First-principles data

CHC* → C2* + H* on Ru(0001) by rev-vdW-DF2 (remark: this method missed its lab check) -> activation barrier from the adsorbed reactant 1.31 eV